α-Al$_{2}$O$_{3}$(0001) slab with a fluorinated surface holding 10.2 F per nm², reaction Al(NMe2)2* + F* → Al vacancy + AlF(NMe2)2(g) at a top Al atom (originally bonded to 3 F and 3 O), on a reconstructed surface, cell area 1.37 nm² / ωB97M-V//r2SCAN+rVV10 (remark: not checked against measurements; the starting site has a lower form; the surface has many rebuilt forms, and lower ones may exist) / desorption energy of the etch product 6.13 eV
amorphous HfO2 with 6.7 F per nm², reaction Hf(hfac)* + 3 F* → Hf vacancy + HfF3(hfac)(g) at a top Hf atom (originally bonded to 5 F and 1 O), 1.19 nm² cell / RPBE//r2SCAN+rVV10 (remark: not checked against measurements; a state may be metastable; one patch of a glass that a learned potential made; the surface is metastable, as it has a lower form) / desorption energy of the etch product 0.83 eV
α-AlF3(01-12) at its fivefold site, reaction Al(Me2amd)3* → Al vacancy + Al(Me2amd)3(g) (Me2amd = N,N'-dimethylacetamidinate) at a top Al atom (originally bonded to 5 F), 1.92 nm² cell / r2SCAN+rVV10 (remark: not checked against measurements; a state may be metastable) / desorption energy of the etch product 4.76 eV